First-principles data

transition-state theory on optB88-vdW//r2SCAN+rVV10 run on a-SiO2 with an OH site density of 4.1 sites/nm², reaction O-[C3H9Si]* + MoCl5 → O-MoCl4* + [C3H9Si]Cl at a full inhibitor layer of (dimethylamino)trimethylsilane (bound by SiMe3(NMe2) + H* → SiC3H9* + C2H7N; 2.8 per nm²), 1.45 nm² cell, gas at 10 Pa (remark: not checked against measurements; one patch of a glass that a learned potential made; the slab has a lower form; with estimated vibrations) finished: base-10 logarithm of the per-site net rate in s⁻¹ at 250 °C, assuming no competing reactions = -9.6, base-10 logarithm of the per-site net rate in s⁻¹ at 400 °C, assuming no competing reactions = -7.6, base-10 logarithm of the per-site net rate in s⁻¹ at 550 °C, assuming no competing reactions = -6.3
PBE0-D3(BJ)//ωB97X-D3(BJ) run on removal of one oxygen atom from an isolated VOCl molecule to leave VCl (remark: not checked against measurements) finished: bond strength (BDE, 0 K) = 6.21 eV
rev-vdW-DF2 run on dissociation of adsorbed CHCHCHCHCHO into adsorbed CHCHCHCHCO and H on Rh(111) finished: breaking C-H bond distance at the TS = 1.49 Å, magnitude of the imaginary vibrational wavenumber at the saddle point, slab kept rigid = 657 cm^-1, q_ads(TS), net Bader charge = -0.61 e, ZPE correction to the forward barrier = -0.15 eV
ωB97X-D3(BJ) run on gaseous Ni(N2), name: (dinitrogen)nickel finished: zero point energy (ZPE) = 0.215 eV
transition-state theory on optB88-vdW//r2SCAN+rVV10 run on bare tungsten(110), reaction HfI4 → HfI3* + I* at a full inhibitor layer of acetylacetone (enol) (bound by Hacac → C5H7O2* + ½ H2; 2.7 per nm²), less one molecule per cell,, 1.48 nm² cell, gas at 10 Pa (remark: not checked against measurements; with estimated vibrations) finished: Arrhenius activation energy of the reaction from the adsorbed state at 250 °C = 0.59 eV, log10 of the first-order rate constant for reaction of the adsorbed species, in s⁻¹, at 250 °C = 7.4, log10 kr (reverse reaction, kr in s⁻¹) at 250 °C = 11.0, log10 of the one-way (forward) rate per site in s⁻¹ at 250 °C, with no reverse reaction = 3.9
DFT-r2SCAN run on InP (F-43m), (111) extrinsic stacking fault (remark: not checked against measurements) finished: planar fault energy = 19.0 mJ/m², unrelaxed fault energy = 19.5 mJ/m²
PBEsol ΔSCF on r2SCAN+rVV10 geometries run on β-Si3N4(0001) with 6.0 NH2 and 6.0 NH per nm², C atom (in C4H8O; bonded to 3 H and C) of reacted butanal (turned into C4H10NO (with NH2 from the slab, on Si)), coverage 0.67 per nm² (remark: not checked against measurements; other products may be lower) finished: core-level C 1s binding-energy shift (relative to C bonded to 3 H and C in gaseous butanal) = -1.24 eV
HSE06 on r2SCAN geometries run on amorphous In-Ga-Zn oxide (In:Ga:Zn = 2:1:2), In atom (bonded to 5 O; 2.74 Å from the defect) at interstitial H (charge -1; as a hydroxyl; nearest metals Zn at 2.6 Å, In at 2.7 Å, In at 2.7 Å, Zn at 2.9 Å and In at 2.9 Å) (remark: such values missed their lab check, which had only other elements; a learned potential made the glass; it may ionize in a larger cell; metals trap two of the electrons, and in HSE06 such forms are almost never as stable as charge +1) finished: ¹¹⁵In NQCC (C_Q) = 247 MHz
scalar-relativistic CCSD(T) run on an isolated pair of neutral Si and Pb atoms, lowest electronic state found, head-on collision, by centre-of-mass energy (remark: not checked against measurements; less sure, as one determinant describes the pair poorly) finished: distance of closest approach r0 at E = 1000 eV = 0.592 Å
DFT-HSE06 run on C (Fd-3m), W on C's site (remark: spin-orbit coupling matters here, and is left out; less sure for a partly filled d or f shell; the host's gap may be too narrow) finished: (+1/+2) level relative to the valence band maximum = 0.41 eV, (+1/+2) level's depth below the conduction band minimum = 4.89 eV, (0/+1) level relative to the valence band maximum = 1.25 eV, (0/+1) level's depth below the conduction band minimum = 4.05 eV
RPBE//PBE0-D3(BJ) run on gas-phase reaction Si(CH3)3(OC(CF3)(CHC(CF3)(O))) → Si(CH3)2(OC(CF3)(CHC(CF3)(O))) + CH3 finished: 298 K enthalpy of reaction = 131.0 kJ/mol
DFT-r2SCAN run on Ru (P6_3/mmc), in shear on (0001) along [1-100], other stresses relaxed finished: smallest ruthenium–ruthenium separation at maximum stress between atoms that were neighbours at zero strain = 2.54 Å, maximum Ru-Ru distance at maximum stress among pairs that are neighbors at zero strain = 2.88 Å
HSE06-D3(BJ)//r2SCAN+rVV10 run on pristine Si(100) in the p(2×2) asymmetric-dimer structure, etch step CH2F2(g) → CH2F (on 1 Si) + F (on 1 Si) (CH2F2 breaking its C-F bond), 1.18 nm² cell (remark: not checked against measurements; its electronic state is in doubt) finished: relative energy of the product (separated reactants = 0) = -2.90 eV
PBEsol ΔSCF on r2SCAN+rVV10 geometries run on bare Ta(110), surface Ta atom (bonded to H and 10 Ta; level with the adsorbate-free surface's top heavy atom; one of 2 alike) beside reacted H2O (split into OH (on Ta) and H (on Ta)), coverage 0.81 per nm² (remark: other products may be lower) finished: Fermi-referenced Ta 4f7/2 XPS binding energy calibrated to a single measured peak = 22.00 eV, Ta 4f7/2 CLS relative to the substrate component = 0.44 eV
r2SCAN-D4//ωB97X-D3(BJ) run on gas-phase electron-impact dissociative ionization SF4Cl + e⁻ → SF3Cl⁺ (weakly bound complex) + F + 2e⁻ (remark: not checked against measurements) finished: 0 K thermochemical threshold energy = 12.68 eV
DFT-HSE06 run on an O vacancy near the interface of orthorhombic Hf0.5Zr0.5O2(100) on amorphous SiO2, 1.8 Å into the orthorhombic Hf0.5Zr0.5O2 from interface 1, at a site bonded to 2 Hf + 1 Zr (remark: one site in one model; a metastable level; this method missed its lab check; includes rebonding) finished: vertical level above valence band of orthorhombic Hf0.5Zr0.5O2 (charge +1 to 0) = 5.51 eV, Franck-Condon relaxation energy in charge state 0 after the vertical transition from +1 = 1.52 eV, vertical level above valence band of orthorhombic Hf0.5Zr0.5O2 (charge 0 to +1) = 2.94 eV, Franck-Condon relaxation energy in charge state +1 after the vertical transition from 0 = 1.05 eV, mass-weighted structural difference between the equilibrium geometries in charge states +1 and 0 = 14.0 amu^½ Å
r2SCAN+rVV10 run on Ca/Si co-doped zinc-blende AlN (16.7% Ca and 16.7% Si, as fractions of cation sites), stress-free, one quasi-random Al32Ca8Si8N48 cell finished: effective number of nearest neighbors of Al = 3.8, average bond length lav of Al = 1.897 Å, effective number of nearest neighbors of Si = 3.9, average bond length lav of Si = 1.779 Å, effective number of nearest neighbors of Ca = 4.0, average bond length lav of Ca = 2.234 Å
PBE0-D3(BJ)//ωB97X-D3(BJ) run on gas-phase dissociative ionization e⁻ + Hf(MeCp)2Me → Hf(MeCp)Me⁺ + MeCp + 2 e⁻ (remark: not checked against measurements) finished: 0 K thermochemical threshold energy = 10.44 eV
RPBE + a Boltzmann size-effect model run on Hf2PbC MAX phase, averaged over orientations, single crystal with fully diffuse surfaces (remark: not checked against measurements; its bulk resistivity comes from a calculation that missed its lab check) finished: 295 K resistivity of a square nanowire, 5 nm × 5 nm cross-section = 77.9 μΩ-cm, 295 K resistivity of a square nanowire, 10 nm × 10 nm cross-section = 52.6 μΩ-cm, 295 K resistivity of a square nanowire, 20 nm × 20 nm cross-section = 39.9 μΩ-cm, 295 K resistivity of a square nanowire, 50 nm × 50 nm cross-section = 32.7 μΩ-cm
DFT (LDA) run on Sc-doped monoclinic Hf0.75Zr0.25O2 (P21/c) with Sc on 6.25% of cation sites and charge-compensating vacancies on 1.56% of O sites, stress-free, one quasi-random Hf23Zr7Sc2O63 cell (remark: not checked against measurements) finished: average high-frequency dielectric constant ε∞ = 5.01
DFT-r2SCAN run on Ga-Zn-O in the amorphous phase (Ga:Zn at. ratio 1:5), O atom (bonded to 2 Ga and 1 Zn; 2.88 Å from the defect) at interstitial H (charge +1; as a hydroxyl; nearest metals Zn at 2.4 Å, Zn at 2.5 Å, Zn at 2.5 Å, Zn at 2.6 Å and Zn at 2.6 Å) (remark: such values missed their lab check; a learned potential made the glass) finished: ¹⁷O C_Q = 5.84 MHz, electric field gradient asymmetry parameter = 0.10
scalar-relativistic PBE0 run on isolated neutral V–Cs diatomic system, lowest electronic state found, relative to the separate atoms (remark: not checked against measurements) finished: pair potential V(r) at r = 0.3 Å = 7969.3 eV, pair potential V(r) at r = 0.35 Å = 5391.9 eV, pair potential V(r) at r = 0.4 Å = 3803.9 eV, pair potential V(r) at r = 0.45 Å = 2759.0 eV, pair potential V(r) at r = 0.5 Å = 2009.8 eV, pair potential V(r) at r = 0.6 Å = 1095.4 eV
r2SCAN+rVV10 run on t-phase Hf0.5Zr0.5O2 (P42/nmc) with 12.5% Gd (cation-site basis) and 3.12% compensating O vacancies (O-site basis), clamped to the polar phase's (111) plane at -2% biaxial strain, in its own lowest orientation, one quasi-random Hf14Zr14Gd4O62 cell (remark: the tetragonal cell is distorted, and is tetragonal only on average; nearer to cubic than to tetragonal) finished: average Bader charge of Gd = 2.21 e, average Bader charge of Hf = 2.73 e, average Bader charge of Zr = 2.69 e, average Bader charge of O = -1.37 e
harmonic transition-state theory on r2SCAN+rVV10//rev-vdW-DF2 run on elementary step CH3C* + O* → CH2C* + OH* on Cu(111) (remark: the same calculation in rev-vdW-DF2 missed its lab check on barriers) finished: lg(kf/s⁻¹) at 200 °C, site-normalised, unit coverages = 4.2, lg(kf/s⁻¹) at 300 °C, site-normalised, unit coverages = 5.6, lg(kf/s⁻¹) at 400 °C, site-normalised, unit coverages = 6.7, log10 of the site-normalized backward rate constant in s⁻¹ at unit coverages, 300 °C = 2.0